Simulation summary

SbI2Cl (space group P1) by r²SCAN+rVV10 => magnetic moment per atom 0.00 μB per atom
triclinic Au$_{5}$Ge$_{2}$As$_{3}$ (space group P$\bar{1}$, #2) by r²SCAN+rVV10 => theoretical density 10.98 g/cc, E$_{compound}$ − E$_{competing}$ phases 14 meV/atom, E$_{coh}$ per atom 3.69 eV per atom, electronic DOS g(E$_{F}$) 0.18 per eV per atom
trigonal V$_{2}$Cu$_{5}$O$_{10}$ (space group P$\bar{3}$m1, #164) by r²SCAN+U, by a search for non-collinear orders => net magnetic moment (non-collinear calculation) 0.00 μB per formula unit
triclinic Ag$_{2}$CoSO$_{4}$F$_{3}$ (space group P1, #1) by HSE06 => calculated E$_{g}$ (direct) 2.01 eV
monoclinic GaBiCl$_{6}$ (space group Cm, #8) by rev-vdW-DF2 => theoretical density 3.41 g/cc, E$_{compound}$ − E$_{competing}$ phases 40 meV/atom
rhombohedral In$_{5}$Gd$_{3}$O$_{12}$ (space group R$\bar{3}$, #148) by r2SCAN => enthalpy of formation -2.52 eV per atom
(20$\bar{2}$1)-oriented hexagonal HgRb$_{2}$P surface (space group P6$_{3}$/mmc, #194) by r²SCAN+rVV10 => specific surface energy 0.37 J/m^2
cubic Ti$_{2}$O$_{3}$ (space group Im$\bar{3}$m, #229) by r2SCAN => theoretical density 4.32 g/cc, E$_{compound}$ − E$_{competing}$ phases 76 meV/atom, E$_{coh}$ per atom 6.65 eV per atom, electronic DOS g(E$_{F}$) 0.46 per eV per atom [expt.: Ti2O3 (R-3c): cohesive energy 6.666 eV per atom; Ti2O3 (hexagonal, R-3c): density 4.6 g/cm³ (theoretical density)]